Calculated properties

Compound	Symmetry	System	Functional	Remark	Result	experimental value
cubic Mg2FeH6	#225	neutral missing magnesium atom, simulation box of 36 atoms	r2SCAN	-	calculated max. energy gap near E_F 1.526 eV; calculated E_LUMO − E_HOMO 0.000 eV	-
monoclinic HfTi2GeO8	#6	neutral native germanium interstitial, simulation box of 24 atoms	HSE06	-	calculated max. energy gap near E_F 2.798 eV; calculated E_LUMO − E_HOMO 2.798 eV	-
orthorhombic GaAlBN3	#36	-	M06	-	calculated max. energy gap near E_F 5.894 eV; calculated E_LUMO − E_HOMO 5.894 eV	-
hexagonal ordered Ge1.5Si1.5N4	#174	neutral fluorine at an interstitial site, simulation box of 28 atoms	DSH	doubtful: the run may have ended in a false, metastable or unconverged electronic or spin state	calculated max. energy gap near E_F 4.706 eV; calculated E_LUMO − E_HOMO 0.000 eV; M_tot per cell 0.000 μ_B; maximum atom-resolved spin moment 0.001 μ_B	-
monoclinic CaCr2Se4	#10	neutral missing selenium atom (3-fold site), simulation box of 28 atoms	B3PW91	doubtful	calculated max. energy gap near E_F 1.033 eV	-
trigonal CaBi2O6	#162	neutral missing bismuth atom, simulation box of 27 atoms	PBEsol	-	calculated max. energy gap near E_F 0.665 eV; calculated E_LUMO − E_HOMO 0.000 eV	-
SiO2	I-42d	Mg substituting for Si, 1 in 16	HSE06	-	calculated max. energy gap near E_F 5.440 eV; calculated E_LUMO − E_HOMO 1.317 eV; M_tot per cell 2 μ_B; maximum atom-resolved spin moment 0.394 μ_B	undoped SiO2 (amorphous, fused silica): band gap = 8.9 eV
beta-PbO	-	substitutional silicon impurity at the lead site, site fraction 1/16	BEEF-vdW	-	calculated max. energy gap near E_F 1.254 eV; calculated E_LUMO − E_HOMO 0.832 eV	undoped PbO (massicot (β), Pbcm): band gap = 2.8 eV (approximate value)
orthorhombic HgZn2S3	#25	substitutional cadmium impurity at the mercury site, 25% Cd doping	HSE12	-	calculated max. energy gap near E_F 2.435 eV; calculated E_LUMO − E_HOMO 2.435 eV	-
triclinic ordered GaSe0.375S0.625	#1	neutral missing selenium atom (site 1 of 3), simulation box of 32 atoms	mTASK	-	calculated max. energy gap near E_F 1.067 eV; calculated E_LUMO − E_HOMO 1.067 eV	-
monoclinic ordered Cs1.5Rb0.5HgSn	#6	-	r2SCAN	-	calculated max. energy gap near E_F 0.533 eV; calculated E_LUMO − E_HOMO 0.533 eV	-
MgO	Ibam	N substituting for O (site 1 of 3), 1 in 24	LDA	-	calculated max. energy gap near E_F 2.255 eV; calculated E_LUMO − E_HOMO 0.244 eV	undoped MgO (magnesia, Fm-3m): band gap = 7.8 eV
β-UNiO4	-	neutral missing nickel atom, simulation box of 24 atoms	HSE06	-	calculated max. energy gap near E_F 0.479 eV; calculated E_LUMO − E_HOMO 0.000 eV; M_tot per cell 4 μ_B; maximum atom-resolved spin moment 1.377 μ_B	-
LiSc2NbO6	R3	Co substituting for Li, 1 in 4	r2SCAN+rVV10	-	calculated max. energy gap near E_F 1.935 eV; calculated E_LUMO − E_HOMO 0.889 eV	-
2H-BaNiO3	P63/mmc	-	M06-SX	-	calculated max. energy gap near E_F 3.641 eV; calculated E_LUMO − E_HOMO 3.641 eV	-
trigonal Y2ScN3	#164	substitutional lanthanum impurity at the yttrium site, site fraction 1/18	HSE06	-	calculated max. energy gap near E_F 0.980 eV; calculated E_LUMO − E_HOMO 0.980 eV	-